Crystal	Symmetry	System	Method	Remark	Result
intermetallic CaRh$_{2}$TlSn	I4mm, no. 107	at 5 gigapascals	PBEsol+DMFT	-	largest long-lived d-shell local moment in the paramagnetic state 0.025 μ_B; largest instantaneous d-shell magnetic moment 1.139 μ_B; effective mass enhancement 1.077
intermetallic RhPtZnCd	Pmmm, no. 47	-	PBEsol+DMFT	-	largest long-lived d-shell local moment in the paramagnetic state 0.043 μ_B; largest instantaneous d-shell magnetic moment 1.055 μ_B; effective mass enhancement 1.099
WC-type molybdenum mononitride	-	[11-20]–[0001] shear strain: +1.2%	PBEsol+DMFT	-	largest long-lived d-shell local moment in the paramagnetic state 0.112 μ_B; largest instantaneous d-shell magnetic moment 1.698 μ_B; effective mass enhancement 1.107
CsCl-type NiMn	-	uniaxial strain ε = +3% along [111]	PBEsol+DMFT	-	largest long-lived d-shell local moment in the paramagnetic state 3.674 μ_B; largest instantaneous d-shell magnetic moment 3.799 μ_B
HgMn3SeTe3	P3m1	-	PBEsol+DMFT	not the ground state	largest long-lived d-shell local moment in the paramagnetic state 4.848 μ_B; largest instantaneous d-shell magnetic moment 4.864 μ_B
intermetallic FeRh$_{3}$Al$_{2}$	P4/mmm, no. 123	-	PBEsol+DMFT	-	largest long-lived d-shell local moment in the paramagnetic state 2.962 μ_B; largest instantaneous d-shell magnetic moment 3.089 μ_B
1T-titanium ditelluride	-	uniaxial strain ε = +0.5% along [1-100]	PBEsol+DMFT	-	largest long-lived d-shell local moment in the paramagnetic state 0.127 μ_B; largest instantaneous d-shell magnetic moment 1.544 μ_B; effective mass enhancement 1.151
intermetallic LiNbOsSn	F-43m, no. 216	-	PBEsol+DMFT	-	largest long-lived d-shell local moment in the paramagnetic state 0.078 μ_B; largest instantaneous d-shell magnetic moment 1.693 μ_B
ZrRhNiCu	Pmmm	-	PBEsol+DMFT	-	largest long-lived d-shell local moment in the paramagnetic state 0.036 μ_B; largest instantaneous d-shell magnetic moment 1.176 μ_B; effective mass enhancement 1.073
intermetallic NbAu$_{2}$	P6/mmm, no. 191	at 4 gigapascals	PBEsol+DMFT	-	largest long-lived d-shell local moment in the paramagnetic state 0.081 μ_B; largest instantaneous d-shell magnetic moment 1.766 μ_B; effective mass enhancement 1.111
Ir2CoNi	C2/m	+1.5% uniaxial strain along [100], other dimensions held	PBEsol+DMFT	-	largest long-lived d-shell local moment in the paramagnetic state 0.866 μ_B; largest instantaneous d-shell magnetic moment 1.658 μ_B; effective mass enhancement 1.785
vanadium molybdenum nitride VMo$_{3}$N$_{4}$	P-6m2, no. 187	[0001]–[1-100] shear strain: +1.2%	PBEsol+DMFT	-	largest long-lived d-shell local moment in the paramagnetic state 0.090 μ_B; largest instantaneous d-shell magnetic moment 1.671 μ_B; effective mass enhancement 1.130